compound	symmetry	case	functional	remark	net magnetic moment [μB per atom]	observed
YNi4Al8	I4/mmm	-	PBE	-	0.00	-
Mo12NiSi3	Pmmm	-	PBE	-	0.00	-
RuV2NbO8	Cm	+2.25% uniaxial strain along [001], other dimensions held	PBEsol	-	0.09	-
Pb2CuTeO6	I4/m	biaxially strained by +2% in the (001) plane, cell otherwise fixed	PBEsol	-	0.10	-
Mg4MnN4	P-43m	-	PBEsol	doubtful	0.33	-
VTe2	-	sheet, in the unit cell of CrTe2	RPBE	-	0.00	-
Mo3Fe3AlGe	Pm	biaxially strained by +2.4% in the (010) plane, cell otherwise fixed	PBE	-	0.82	-
LuFe6Ge3Si3	P-6m2	+2.4% uniaxial deformation along [0001], cell otherwise fixed	PBEsol	-	0.60	-
Cr2SbTe	P-6m2	-	LDA	-	1.41	-
Ag2FeF5	I41/amd	-	r2SCAN	-	0.62	-
FeI2	-	sheet, both in-plane lattice constants changed by -2.4%	RPBE	-	1.33	-
CdFeC2O6	R-3	-	PBEsol+U	-	0.40	-
Sr2MnTeO6	C2/m	-	WC+U	-	0.50	-
CrWN2	P-6m2	-	PBEsol	-	0.13	-
Co2Ag3Cu	P2/m	-	WC	-	0.56	-
Pb2NiWO6	Fm-3m	-	HSE06	-	0.20	-
HfVPtSe6	P3m1	-	PBE	-	0.14	-
B20-type MnGe	-	-	LDA	-	1.03	saturation moment per atom = 0.95 μB (B20, in a saturating field, 5 K, approximate; field-induced technical saturation above about 13 T, helimagnet, magnetization curves)
Cr2HfZrN4	Cmmm	-	LDA	-	0.71	-
MoVS2Se2	P3m1	under biaxial strain of +1.2% in the (0001) plane	PBE+D3(BJ)	-	0.13	-
NiV2O6	-	sheet, both in-plane lattice constants changed by +1%	PBEsol	-	0.22	-
VNbO4	I-4m2	biaxially strained by +1% in the (001) plane, cell otherwise fixed	PBEsol	-	0.31	-
KMnH3	Pm-3m	magnetic moments reversed on every other (110) plane	PBE	-	0.00	-
Sr2LaNi3O7	Pmm2	-	r2SCAN	-	0.33	-